DFT results

Calculations on MgZn2O3 in Immm, #71 with DFT-r2SCAN yield a total energy with respect to the Imm2 structure of 18.99 meV per atom.